DFT results

Formula & Symmetry & Case & Method & Remark & Surface energy [J/m2] \\
\hline
NiSi2 & Fm-3m & (110) surface, 5.7 Å film & DFT-PBE & doubtful: it includes the strain energy of another functional's geometry & 1.30 \\
LaCuSb$_2$(100) & P4/nmm & 4.3 Å thick layer & PBE+D3 & doubtful: it includes the strain energy of another functional's geometry & 1.02 \\